Simulation summary

Hg$_3$BeSe$_4$ (space group I$\bar{4}$2m, tetragonal), (110) surface; r2SCAN+rVV10; specific surface energy: 0.38 J/m2
Ag2Nb3Se6 (space group Pbcn), (001) surface; DFT (r2SCAN); specific surface energy: 0.50 J/m2
Li$_3$Ti$_3$Ta$_5$Co$_8$Si$_8$ (space group R3m, rhombohedral), (0001) surface, spin-unpolarized; DFT (r2SCAN) (remark: may be polar); specific surface energy: 2.00 J/m2
Sc2InN (space group P63/mmc), (20-21) surface; DFT (PBEsol); specific surface energy: 1.38 J/m2
CuSiB$_6$ (space group Cmce, orthorhombic), (110) surface; DFT (r2SCAN); specific surface energy: 2.25 J/m2
Hf$_5$W$_2$C$_6$O$_2$ (space group R$\bar{3}$m, rhombohedral), (10$\bar{1}$7) surface; DFT (r2SCAN); specific surface energy: 1.74 J/m2
CuCr2O7 (space group C2/c), (100) surface; r2SCAN+U+rVV10; specific surface energy: 0.33 J/m2
Cs$_2$SrF$_4$ (space group Pbam, orthorhombic), (110) surface; DFT (r2SCAN); specific surface energy: 0.26 J/m2
Al$_5$Mo$_7$N$_{14}$ (space group Cmcm, orthorhombic), (201) surface; DFT (PBEsol); specific surface energy: 2.51 J/m2
Zr$_6$CN$_3$ (space group R3, rhombohedral), (01$\bar{1}$2) surface; DFT (r2SCAN); specific surface energy: 1.96 J/m2
W$_3$MoN$_6$ (space group P2$_1$, monoclinic), (013) surface; DFT (r2SCAN); specific surface energy: 2.27 J/m2
Au$_3$TaTe$_4$ (space group P$\bar{4}$3m, cubic), (111) surface; r2SCAN+rVV10; specific surface energy: 0.52 J/m2
Ba2GaTaO6 (space group Fm-3m), (311) surface; DFT (r2SCAN) (remark: may be polar); specific surface energy: 1.89 J/m2
cubic calcium metagermanate perovskite, (100) surface; r2SCAN+rVV10 (remark: perhaps lowered by a distortion); specific surface energy: 1.42 J/m2
Li3Ni2 (space group R-3m), (01-18) surface; DFT (PBEsol); specific surface energy: 0.82 J/m2
Cs$_3$BiV$_2$O$_8$ (space group P$\bar{3}$m1, trigonal), (01$\bar{1}$2) surface; DFT (r2SCAN); specific surface energy: 0.30 J/m2